DFT results

Task: estimate the r2SCAN+rVV10 result for the reaction MoCl5 → MoCl4* + Cl* at a full inhibitor layer of (dimethylamino)trimethylsilane (bound by SiMe3(NMe2) → SiC3H9* + C2H6N*; 0.7 per nm²) on dried amorphous SiO2, with strained, exposed Si and 1.4 free OH per nm² (1.45 nm² cell) (remark: one patch of a glass that a learned potential made; the slab has a lower form).
Answer: Bader charge of the reacting Si atom at the transition state 3.25 e, Bader charge of the reacting O atom at the transition state -1.49 e, Bader charge of the reacting Mo atom at the transition state 2.17 e and Bader charge of the reacting Cl atom at the transition state -0.62 e

Task: estimate the r2SCAN+rVV10 result for the reaction Ru(dmbd)(CO)3 → RuC9H10O3(NH2)* (in which the surface's Si-N bond parts, with what it took from the surface in brackets; Ru(dmbd)(CO)3 = tricarbonyl(2,3-dimethylbutadiene)ruthenium) at a full inhibitor layer of butanal (bound by butanal → C4H8O*; 0.9 per nm²) on amorphous Si3N4 with 4.3 NH2 and 4.3 NH per nm² (1.16 nm² cell) (remark: one patch of a glass that a learned potential made; the slab has a lower form).
Answer: Bader charge of the reacting Si atom at the transition state 3.12 e, Bader charge of the reacting N atom at the transition state -1.42 e, Bader charge of the reacting C atom at the transition state 1.08 e and Bader charge of the reacting O atom at the transition state -1.40 e

Task: estimate the r2SCAN+rVV10 result for the reaction Ru(tmm)(CO)3 → RuC7H6O3* (in which the surface's Si-N bond parts; Ru(tmm)(CO)3 = tricarbonyl(trimethylenemethane)ruthenium) on amorphous Si2N2O with 1.7 NH2, 3.4 OH and 3.4 NH per nm² (1.18 nm² cell) (remark: one patch of a glass that a learned potential made; the slab has a lower form).
Answer: Bader charge of the reacting Si atom at the transition state 3.20 e, Bader charge of the reacting N atom at the transition state -1.70 e, Bader charge of the reacting C atom at the transition state 0.91 e and Bader charge of the reacting O atom at the transition state -1.35 e

Task: estimate the r2SCAN+rVV10 result for the reaction RuO4 → RuO3* + O* on bare (010) surface plane of NiSi (Pnma indexing, shortest cell edge along b) (in-plane cell area 1.13 nm²) (remark: a structure isn't fully relaxed; other bonds change too; the slab has a lower form).
Answer: Bader charge of the reacting Si atom at the transition state 2.04 e, Bader charge of the reacting Ru atom at the transition state 0.43 e and Bader charge of the reacting O atom at the transition state -1.42 e

Task: estimate the r2SCAN+rVV10 result for the reaction F* + SiF3* → SiF4 (ligand's removal by a reducing agent's fragment; following SiF4 → SiF3* + F*; the grafted Si is bonded to three Mo of the surface) on adsorbate-free Mo(110) (in-plane supercell area 1.12 nm²).
Answer: Bader charge of the reacting Si atom at the transition state 2.27 e